When In4GaP2Sb3 (R3m) (+2.4% biaxial strain in the (0001) plane, other dimensions held) is calculated with PBE0-1/3, the theoretical E_gap is 0.9 eV. When BaSi4O9 (C2) is calculated with r2SCAN (remark: without LO-TO splitting), the top zone-centre optical mode is 1036 cm^-1.